| Compound | Symmetry | Case | Method | Remark | e²qQ/h (⁹¹Zr) [MHz] |
|---|---|---|---|---|---|
| monoclinic O2Zr | P2_1/c | Os dopant on a Zr site (Os_Zr), charge +1, spin 3/2, about C1 symmetry, nucleus: Zr with 7 O at 2.04 to 2.35 Å, 3.38 Å from the atom with the most spin | DD-PBE0 on HSE06 geometries | not checked against measurements | -29.6 |